Simulation summary

Cu₃Sn (space group Pm-3m, no. 221), (111) surface, film thickness 8.8 Å by rMS-RPBEl => work function 4.5 eV
Hf₂Ta₂CN₃ (space group P-3m1, no. 164), (11-20) surface, film thickness 7.7 Å by r²SCAN+D3(BJ) => work function 4.3 eV
Ni2AuInSb (space group P3m1), (11-20) surface, 8.5 Å film by r2SCAN meta-GGA => work function 4.6 eV
ThNiPb (space group F-43m, no. 216), (110) surface, film thickness 11.6 Å by TM => work function 3.5 eV
La4Y4Sc (space group I4/mmm), (101) surface, 9.1 Å film by vdW-DF => work function 2.1 eV
Ti₃In₂ (space group R-3m, no. 166), (10-11) surface, film thickness 11.7 Å by DFT (PBEsol) => work function 4.2 eV
Nb₆CP₂ (space group C2/m, no. 12), (110) surface, film thickness 12.7 Å by HSE06 hybrid DFT => work function 3.6 eV
RhNiP (space group P4/nmm, no. 129), (100) surface, film thickness 6.9 Å by DFT (PBEsol) => work function 5.0 eV
NdIr2Ge2 (space group P4/nmm), (100) surface, 4.2 Å film by DFT (PBEsol) => work function 4.2 eV
FePt₂Ni (space group I-4m2, no. 119), (100) surface, film thickness 7.4 Å by AM05 => work function 4.8 eV
GaSF (space group P3m1), sheet, 4 layers by PBEsol+D3+SOC (remark: doubtful) => work function 3.1 eV
Hf₃TiS₅Se₃, neutral Se-site vacancy (site 3 of 3) in a sheet, 36-atom supercell by DFT (PBEsol) (remark: doubtful) => work function 5.1 eV
Ti₂CrZn (space group P4/mmm, no. 123), (110) surface, film thickness 10.8 Å by DFT (PBEsol) => work function 4.5 eV
Ta2Ni2GeSi (space group Pmc21), (010) surface, 14.1 Å film by r2SCAN meta-GGA => work function 4.3 eV
SnPS₃, substitutional Tl on the Sn site in a sheet, 16.7% Tl-doped by DFT (PBEsol) => work function 5.6 eV
ScIrCoGa (space group F-43m, no. 216), (110) surface, film thickness 12.9 Å by BLYP => work function 3.8 eV